| compound | symmetry | case | theory | remark | result |
|---|---|---|---|---|---|
| cubic InYF6 | Fm-3m, no. 225 | S substitutional on F (S_F) | r2SCAN with HSE06 band edges | further charges may be stable | transition level above valence band (0/-1) 5.09 eV; transition level below conduction band (0/-1) 3.20 eV |
| magnesium niobium oxide Mg3Nb2O8 | Cmce, #64 | samarium-for-magnesium substitution, site 8e at 0.25 0.13 0.25, in the growth that favours it most | r2SCAN with HSE06 band edges | further charges may be stable | formation energy with Fermi level in mid gap 1.28 eV |
| hafnon (hafnium orthosilicate) | - | H-F pair (H_i–F_O) | DFT-HSE06 | the host may rearrange around F_O–H_i(-2) | transition level above valence band (0/-2) 6.33 eV; transition level below conduction band (0/-2) 0.92 eV |
| AgInSeS | Cc | (010) surface, ending in InSeS over Ag, from the bulk band edges | DFT-HSE06 | - | ionization energy 6.2 eV |